Simulation summary

Within r2SCAN+rVV10, the etch step (*N)2(*NH)SiF + HF(g) + HF(g) → (*N)(*NH)SiF2 + *NH + HF(g) (HF breaking the Si-N back bond (to *N), with a second HF as the proton's relay) on β-Si3N4(0001) with 6.0 OH and 6.0 NH per nm² (1.50 nm² cell) (remark: not checked against measurements; a better way to the gas may need less; the surface is metastable, as it has a lower form) is found to have an energy required to desorb the volatile reaction product of 0.30 eV. H on P's site in zinc-blende GaP in F-43m was studied in DD-RSH-CAM, where its nearest-neighbour distance dNN of H (neighbour: Ga), charge +2 equals 1.67 Å, its H off-site displacement, q = +2 equals 0.62 Å, its nearest-neighbour distance dNN of H (neighbour: Ga), charge 0 equals 1.57 Å, its H off-site displacement, q = 0 equals 0.95 Å, its nearest-neighbour distance dNN of H (neighbour: Ga), charge -1 equals 1.77 Å and its H off-site displacement, q = -1 equals 1.14 Å. The reaction Zr-O + HCl → Zr-Cl + H-O of one molecule with one Zr-O bond in glassy ZrO2 (product of attack at the Zr of one ZrO7 unit, on a typical 2.18 Å bond whose leaving O was shared by 3 Zr at 102° and 103° to it) was studied in r2SCAN+rVV10 (remark: a learned potential made the glass; other bonds change too; the molecule splits at another bond first; the attacked bond doesn't fully break), where its QTAIM charge of the attacked Zr center equals 2.65 e, its Bader effective charge of the departing O atom equals -1.33 e, its q_Bader(Cl of the molecule) equals -0.74 e and its net Bader charge on the transferring H equals 0.64 e. the gas-phase dissociation HfEt(NMe2)⁺ (rearranged) → Hf(NMe2)⁺ + C2H5 was studied in ωB97M-V//ωB97X-D3(BJ) (remark: not checked against measurements), where its 0 K dissociation energy equals 2.75 eV. the gas-phase protolysis MoCp(CO)2(NO) + HCl → MoCl(CO)2(NO) + CpH was studied in PBE0-D3(BJ)//ωB97X-D3(BJ) (remark: the same calculation in ωB97M-V missed its lab check on activation energies), where its H(TS) − H(separated reactants) at 298 K on the singlet (S = 0) surface equals 97.9 kJ mol⁻¹. Within transition-state theory on ωB97M-V//r2SCAN+rVV10, the reaction O-H* + MoCl5 → O-MoCl4* + HCl on OH-terminated amorphous HfO2 (6.7 OH nm⁻²) (cell footprint 1.19 nm², gas pressure set to 10 Pa) (remark: not checked against measurements; one patch of a glass that a learned potential made; other bonds change too; with estimated vibrations) is found to have an Arrhenius activation energy for product desorption into the gas phase at 250 °C of 0.47 eV and a log10 of the desorption rate constant of the gaseous product in s⁻¹ at 250 °C of 12.3. The reaction Ru(dmbd)(CO)3 → Ru(dmbd)(CO)2* + CO (Ru(dmbd)(CO)3 = tricarbonyl(2,3-dimethylbutadiene)ruthenium) at a full inhibitor layer of acetic acid (bound by AcOH + OH* → C2H3O2* + H2O; 0.7 per nm²) on amorphous SiO2 with a methylated surface, used as a model of SiOCH, having 2.8 Si-CH3 and 1.4 OH per square nanometer (slab cell with a surface area of 1.45 nm²) was studied in r2SCAN+rVV10 (remark: an unconfirmed saddle; one patch of a glass that a learned potential made; the slab may have a lower form), where its Ru–O distance between the reacting atoms in the transition state equals 2.65 Å and its Ru–C distance between the reacting atoms in the transition state equals 2.83 Å. few-layer MoS2 (5 layers, AbA BcB AbA CaC AbA stacking order) (stacking written from the bottom layer up, anion sites capitalized) was studied in HSE06-D3(BJ) on r2SCAN+rVV10 geometries (remark: not checked against measurements), where its electrostatic potential difference (vacuum above minus vacuum below) equals 2.2 mV and its out-of-plane 2D polarization (positive upward) equals 0.019 pC/m. Within r2SCAN-D4//ωB97X-D3(BJ), the gas-phase dissociative ionization e⁻ + SiH2F(NsBu2) → SiHF(NsBu2)⁺ + H + 2 e⁻ (remark: not checked against measurements) is found to have a thermochemical threshold Eth(0 K) of 9.96 eV. gaseous ReS3⁻ (singlet, anion of: rhenium trisulfide) was studied in ωB97X-D3(BJ), where its harmonic vibrational frequency of mode 1 of 6 (ascending order) equals 99 cm⁻¹, its harmonic vibrational frequency of mode 2 of 6 (ascending order) equals 162 cm⁻¹, its harmonic vibrational frequency of mode 3 of 6 (ascending order) equals 162 cm⁻¹, its harmonic vibrational frequency of mode 4 of 6 (ascending order) equals 550 cm⁻¹, its harmonic vibrational frequency of mode 5 of 6 (ascending order) equals 558 cm⁻¹ and its harmonic vibrational frequency of mode 6 of 6 (ascending order) equals 558 cm⁻¹. An N atom (bonded to 2 C, and to Cu of the surface) of intact adsorbed pyridine on clean Cu(111) (adsorbate coverage of 1.14 per nm²) was studied in r2SCAN ΔSCF on r2SCAN+rVV10 geometries (remark: not checked against measurements), where its core-level N 1s binding-energy shift (relative to N bonded to 2 C in gaseous pyridine, after adding the adsorbate-free surface's work function) equals -0.52 eV, its initial-state part of the N 1s shift (relative to N bonded to 2 C in gaseous pyridine, after adding the adsorbate-free surface's work function) equals 2.61 eV and its final-state (screening) part of the N 1s shift (relative to N bonded to 2 C in gaseous pyridine, after adding the adsorbate-free surface's work function) equals -3.13 eV. Within detailed balance with unit sticking on rev-vdW-DF2, CH2CHCHCCH2 adsorbed on the (010) surface of NiSi with mixed Ni/Si termination (lattice parameters b < a < c) (remark: this method missed its lab check on binding energies) is found to have a log10(k_des/s⁻¹) at 200 °C of -15.3, a log10(k_des/s⁻¹) at 300 °C of -9.1 and a log10(k_des/s⁻¹) at 400 °C of -4.8. Within DFT-HSE06, a Si dangling bond (backed by three O) with P in place of the Si near the interface of SiO2 on Si(110) (4.3 Å into the amorphous SiO2 from interface 2) (remark: one site in one model) is found to have a net spin polarization N↑ − N↓ in charge state 0 of 0.00 Bohr magnetons, a shortest interatomic distance from the P atom to a bonded neighbour, O, charge state 0 of 1.592 Å and an intrinsic atomic orbital (IAO) partial charge of P in charge state 0 of 1.32 e. the gas-phase dissociative electron attachment e⁻ + SiH3(dmae) → SiH2(dmae)⁻ + H (dmae: 2-dimethylaminoethoxo) was studied in ωB97M-V//ωB97X-D3(BJ) (remark: not checked against measurements), where its thermochemical threshold Eth(0 K) equals 2.62 eV. Within DFT-HSE06, the P-H pair (P_Si–H_i) in 4H-silicon carbide (at a hexagonal (h) Si lattice site, total spin moment 1 μB in the +1 charge state and 0 μB in the 0 charge state, a metastable rather than ground state in the 0 charge state) (remark: one charge is never the lowest (negative U); such energies were too low in their lab check) is found to have a vertical photoluminescence energy for electron capture at charge +1 of 1.22 eV, a vertical excitation energy from the defect level to the CBM, initial charge state 0 of 2.29 eV, a vertical photoluminescence energy for hole capture at charge 0 of 0.85 eV and a vertical optical transition energy for hole ionization at q = +1 of 1.92 eV. Within r2SCAN+rVV10, an SnS-type monolayer of SnTe (uniform polarization reversal at fixed lattice, s is the path length over all atoms) (remark: not checked against measurements) is found to have an energy at s = 0.06 Å relative to the initial state of 1.8 meV per 4-atom cell, an energy at s = 0.12 Å relative to the initial state of 5.7 meV per 4-atom cell, an energy at s = 0.18 Å relative to the initial state of 8.6 meV per 4-atom cell, an energy at s = 0.23 Å relative to the initial state of 10.4 meV per 4-atom cell and an energy at s = 0.29 Å relative to the initial state of 10.7 meV per 4-atom cell. Within CCSD(T)//ωB97X-D3(BJ), the gas-phase dissociative electron attachment e⁻ + SiF2(OiPr) → SiF(OiPr)⁻ + F (remark: not checked against measurements) is found to have a thermochemical threshold Eth(0 K) of 4.51 eV. A C atom (bonded to H and 2 C; one of 2 alike) of intact adsorbed thiophene on 0.5 ML O(3-fold hollow)/Mo(110)-(2×1) (adsorbate coverage of 0.89 per nm²) was studied in r2SCAN ΔSCF on r2SCAN+rVV10 geometries (remark: not checked against measurements), where its core-level C 1s binding-energy shift (relative to C bonded to H and 2 C in gaseous thiophene, after adding the adsorbate-free surface's work function) equals -0.86 eV, its initial-state part of the C 1s shift (relative to C bonded to H and 2 C in gaseous thiophene, after adding the adsorbate-free surface's work function) equals 1.30 eV and its final-state (screening) part of the C 1s shift (relative to C bonded to H and 2 C in gaseous thiophene, after adding the adsorbate-free surface's work function) equals -2.16 eV. Within rev-vdW-DF2, CH3C(C)CC(CH)CH3(a) → CH3C(C)CH(a) + CH3CC(a) on the ruthenium (10-11) surface (remark: this method missed its lab check) is found to have a forward barrier Ea,fwd, referenced to the adsorbed reactant of 0.79 eV. The reaction SiH3CH3(g) + H* → SiH2CH3* + H2(g) (exchange with a surface group; the two bonds swap partners) at a surface Ge atom next to Ge on H-saturated Si(001)-(2×1) surface (lateral cell size 2.36 nm²) was studied in transition-state theory on HSE06-D3(BJ)//r2SCAN+rVV10 (remark: not checked against measurements), where its base-10 log of the elementary-step rate constant, in s⁻¹, from the adsorbed initial state at 800 °C equals 3.5. the reaction Al(N(CH3)2)(acac)* → Al(N(CH3)2)* + acac* on Al-terminated θ-CuAl2(001) (acac: acetylacetonate) was studied in harmonic transition-state theory on optB88-vdW//rev-vdW-DF2 (remark: the same calculation in rev-vdW-DF2 missed its lab check on barriers; DFT didn't follow the whole path), where its log10(k1/s⁻¹), forward step, T = 200 °C equals 2.5, its log10(k1/s⁻¹), forward step, T = 300 °C equals 4.3 and its log10(k1/s⁻¹), forward step, T = 400 °C equals 5.5. Within DFT-HSE06, a near-interface O vacancy with added SH, for a-Al2O3 on a-InGaZnO4 (distance from interface 1 into the amorphous Al2O3: 0.6 Å) (remark: one site in one model; the passivant doesn't stay bonded at the defect; this method missed its lab check) is found to have an a_iso (33S, atom with the most spin, q = +2) of 112.0 MHz. H2O adsorbed on GaN(0001), with three F for every four top Ga atoms (coverage 0.95 per nm², intact) was studied in rev-vdW-DF2//r2SCAN+rVV10 (remark: not checked against measurements; the slab has an unscreened polarization field; a bond of the surface opens), where its adsorption energy (negative if bound) equals -1.67 eV. An O atom (bonded to 3 In and 1 Ga; 3.31 Å from the defect) at an O vacancy (charge 0; the missing O was bonded to 2 In and 2 Zn; nearest metals In at 1.8 Å, Zn at 2.0 Å, Zn at 2.1 Å, In at 2.4 Å and Zn at 3.2 Å) in amorphous 3:1:1 indium-gallium-zinc oxide was studied in HSE06 on r2SCAN geometries (remark: such values missed their lab check; a learned potential made the glass), where its C_Q (e²qQ/h) of ¹⁷O equals -1.32 MHz.